DFT results

At the HISS+SOC level, C4H5IN2O [P-1] (-4.5% biaxial strain in the (010) plane, other dimensions held) shows a theoretical smallest direct gap of 5.346 eV. According to rVV10, CH8AsN3O4 [P21/c, no. 14] (at 4 GPa) has a theoretical smallest direct gap of 3.473 eV. According to HSE06, gallium(III) antimonide (GaSb) [Pa-3, no. 205] has a mean density of states in a window of roughly ±0.4 eV centred on E_F of 0.074 states/eV per atom. According to PET-MAD-S 1.6 (machine-learned potential), BaLiPt [P4/nmm, no. 129] has a G_Hill of 16.20 GPa, a Young's modulus (Voigt–Reuss–Hill average) of 42.45 GPa, an elastic stiffness coefficient c11 of 71.05 GPa, an elastic stiffness coefficient c12 of 26.32 GPa, an elastic stiffness coefficient c13 of 31.29 GPa and an elastic stiffness coefficient c33 of 36.10 GPa. At the r²SCAN level, cupric molybdate (CuMoO4) [P2/c, no. 13] shows a ρ_calc of 5.729 g/cm^3, an average distance from each atom to its closest neighbor of 1.846 Å, a length of lattice vector a of 4.628 Å, a unit cell dimension b of 5.804 Å, a lattice constant c of 4.826 Å and an angle between the a and c axes of the conventional cell of 91.87 °. According to HSE06, K2AlInSb2 [Cm, no. 8] has an E_f of -0.42 eV/atom. According to r²SCAN, SrPbMo2O8 [I-4, no. 82] (+0.8% [001] uniaxial strain) has an E_strain of 0.160 meV per atom and a stress along the uniaxial loading direction (positive for tension) of 0.606 GPa. According to SOGGA, Fe4CoSb4 [I4/m] (remark: doubtful: it includes the strain energy of another functional's geometry) has an E_f of 0.04 eV/atom.